Simulation summary

Within r2SCAN meta-GGA, a thin film exposing the (11-20) face of RuAgCu<sub>2</sub> (about 8 Å thick, with Rh for the outermost Ag) is found to have a WF of 4.51 eV.

the (001) Sr<sub>2</sub>Pd surface (space group #62) (9.6 Å film) was studied in DFT (PBEsol), where its WF equals 2.41 eV.

the (111) Ca<sub>6</sub>Sn<sub>2</sub>O surface (space group #225) (16.9 Å film) was studied in r2SCAN meta-GGA, where its WF equals 3.29 eV.

Within r2SCAN meta-GGA, a thin film exposing the (110) face of Au<sub>2</sub>Al (about 8 Å thick, with In for the outermost Al) is found to have a WF of 4.20 eV.

Within r2SCAN meta-GGA, the (110) Y<sub>2</sub>PtAg surface (space group #123) (5.0 Å film) is found to have a WF of 3.09 eV.

the (10-10) MnNi<sub>3</sub>Zn<sub>2</sub> surface (space group #164) (7.0 Å film) was studied in HSE12 (remark: doubtful), where its WF equals 4.15 eV.

The (001) surface of V2Mo2C3 (space group C2/m) (5.1 Å film) was studied in mBEEF, where its WF equals 3.75 eV.

the (10-10) Ba<sub>2</sub>LaAg<sub>6</sub> surface (space group #191) (7.2 Å film) was studied in DFT (PBEsol), where its WF equals 2.94 eV.